DFT results

crystal; symmetry; case; method; Bader charge on S for defect charge state q = +1 [e]
tetragonal ordered AlSb0.5As0.5; P-4m2; S incorporated on the Sb sublattice (S_Sb), an ordered alloy; r2SCAN+rVV10; -1.66